Formula  Case  Theory  Remark  ²H quadrupolar coupling constant (C_Q) [MHz]  Quadrupolar asymmetry parameter ηQ
amorphous InGaZnO4 (cooled at 270 K/ps)  H atom (neighbours Ga at 1.59 Å (which has 4 O); nearest O at 2.49 and 2.60 Å) at an O vacancy holding one H (charge -1; as H on metal; the missing O was bonded to 2 In and 2 Ga; nearest metals Ga at 1.8 Å, Ga at 2.3 Å, In at 2.5 Å, Zn at 3.4 Å and In at 3.5 Å)  LAK on r2SCAN geometries  such values missed their lab check, which had only other elements; a learned potential made the glass; the structure isn't a minimum in HSE06; it may ionize in a larger cell; metals trap two of the electrons, and in HSE06 such forms are almost never as stable as charge +1; includes a lasting rearrangement of the glass  0.062  0.16